DFT results

| Compound | Symmetry | System | Functional | Remark | Result |
|---|---|---|---|---|---|
| rhodium(III) oxide(II) | - | (1 0 0) slab, 3.6 Å slab | r2SCAN | - | surface energy per unit area 1.49 J/m^2 |
| InCuSiSe4 | No. 82 | Ga-on-Si substitution, substitution level 1/5 | HSE06 | doubtful: it includes the strain energy of another functional's geometry | substitution energy E_sub 0.77 eV |
| CaAg4P2 | Cmmm | - | r2SCAN | - | a 4.127 Å; cell length b 15.11 Å; lattice parameter c 4.128 Å |
| intermetallic Yb5Ag3 | No. 69 | neutral Yb vacancy defect (site 3 of 3), 32-atom simulation cell, Yb-rich chemical potentials | PBEsol | - | formation enthalpy 1.73 eV |